At the MS2 level, Mo$_6$RhPb in Pm$\bar{3}$ shows a density of states within about 0.4 eV of the Fermi level of 0.833 states/eV per atom. According to r²SCAN, the (0 1 0) face of Sr$_2$ZnNAs in P2$_1$/m (4.0 Å thick layer) has an electron affinity of 1.9 eV. At the HSE level, a neutral Se vacancy in Sc2Se in P-3m1 (27-atom cell) shows a density of states within about 0.4 eV of the Fermi level of 0.894 states/eV per atom. At the BEEF-vdW level, PdAu$_3$Al$_4$ in Cc shows a volume of 17 Å³/atom. According to r²SCAN, the (1 0 0) face of TaNb$_3$C$_2$ in Pmn2$_1$ (9.2 Å thick layer) has a work function of 3.4 eV. At the r2SCAN+D3(BJ) level, Si$_{\mathrm{Te}}$ in tetradymite-type Sb$_2$SeTe$_2$ in R$\bar{3}$m (1 out of 14) shows a substitution energy of 2.0 eV. According to GGA-PBEsol, the (0 1 0) face of Co$_2$PtNi$_4$ in Imm2 (5.2 Å thick layer) has a mean distance to the nearest neighbour of 2.426 Å, a distance between the film's outermost nuclei of 3.639 Å and a shortest distance between two atoms of 2.392 Å. At the BLYP level, La2YSc in R3m (remark: doubtful: it includes the strain energy of another functional's geometry) shows a formation energy of 0.1 eV/atom. According to HISS, the (1 0 0) face of Cd$_2$SSe in Pmmn (9.7 Å thick layer) (remark: doubtful) has a calculated band gap of 0.5 eV. At the TM level, Cd$_{\mathrm{In}}$ (site 2 of 3) in In$_5$Se$_6$ in C2/m (1 out of 15) (remark: doubtful: it includes the strain energy of another functional's geometry) shows a substitution energy of -0.2 eV. According to r2SCAN+D3(BJ), a sheet of PdP2S6 in C2 (1 layer) has a hole mass (harmonic mean over directions) of 0.638 m_e. At the GGA-PBEsol level, SnTe$_2$ in P$\bar{3}$m1 shows a volume of 30 Å³/atom. According to AM05, Pd$_2$AgSb in Fm$\bar{3}$m has a density of states within about 0.2 eV of the Fermi level of 0.407 states/eV per atom and a mean Fermi velocity of 7.275 10⁵ m/s. According to PET-OMat-S (machine-learned potential), the (0 1 0) face of MgZn$_2$Te$_3$ in Cc (19.8 Å thick layer) has a surface energy of 0.3 J/m2. At the BEEF-vdW level, F$_{\mathrm{N}}$ in H-phase Ti$_2$AlN (1 out of 8) shows a density of states within about 0.4 eV of the Fermi level of 0.484 states/eV per atom. At the rev-vdW-DF2 level, the (1 0 0) face of TaNb$_2$Mo$_3$ in Cmm2 (9.6 Å thick layer) shows a work function of 3.8 eV.